Calculated properties

Within r2SCAN, the (112̄0) surface plane of lanthanum indate (P6₃cm) (InO₂-terminated, with La₂O₂ beneath, from the bulk band edges) is found to have an ionization energy of 5.89 eV.
Substitutional Sb on the Ge site (Sb(Ge)) in yavapaiite-type BaGe(PO₄)₂ was studied in DD-RSH-CAM, where its transition level above valence band (+1/-1) equals 5.90 eV and its transition level below conduction band (+1/-1) equals 3.20 eV.
An In antisite on the Sn site (In(Sn)) in In₄Sn₃O₁₂ (P1) (site 1a at 0.26 0.08 0.54, in the growth that favours it most) was studied in r²SCAN with HSE06 band edges, where its formation energy with Fermi level at valence band top (charge +1) equals 1.10 eV, its formation energy with Fermi level at valence band top (charge 0) equals 1.62 eV and its formation energy with Fermi level at valence band top (charge -1) equals 2.55 eV.
The (3 2 1) surface plane of Zr₉Pt₁₁ (I4/m) (Pt-terminated, with Pt and Pt beneath) was studied in r2SCAN, where its work function equals 4.13 eV.
Interstitial As diffusion in aluminum nitride (charge state -1) was studied in r2SCAN (remark: this method missed its lab check), where its migration barrier (in all three dimensions) equals 1.64 eV.
tin niobate (C2/c) was studied in r²SCAN with HSE06 band edges, where its n type limit below conduction band equals 0.35 eV.
A vacancy on the O sublattice (V(O)) in lanthanum orthoantimonate (P2₁/c) (site 4e at 0.09 0.12 0.33) was studied in HSE06 (remark: further charges may be stable), where its transition level above valence band (+2/0) equals 2.55 eV and its transition level below conduction band (+2/0) equals 2.41 eV.
Substitutional Ga on the Zr site paired with substitutional Ti on the Zr site (Ga(Zr)–Ti(Zr)) in m-zirconium dioxide was studied in PBE0 (remark: the host may rearrange around Ga_Zr–Ti_Zr(+1); the host may rearrange around Ga_Zr–Ti_Zr(+2)), where its transition level above valence band (+2/+1) equals 0.67 eV.